Calculated properties

Al2LaYO6 (R-3, #148) by HSE06 -> calculated E_gap 5.59 eV
Ti2SSe3 (Pm), +3% uniaxial strain along [100] by HSE06+D3(BJ) -> calculated E_gap 0.00 eV
ordered Ti0.75Zr0.25C (P-6m2, #187) by HSE06 -> calculated E_gap 0.00 eV
MnSeF (P3m1, #156), sheared by +2.25% between the [11-20] and [1-100] axes by PBEsol+DMFT -> calculated E_gap 0.00 eV